Computed values

Calculations on Co3 Ni2 Pt3 [Fmmm, No. 69] with LDA (remark: doubtful: it includes the strain energy of another functional's geometry) yield an alloy formation enthalpy from the Pm-3m parent compounds Co3Ni and Pt3Ni of 3.64 meV per atom.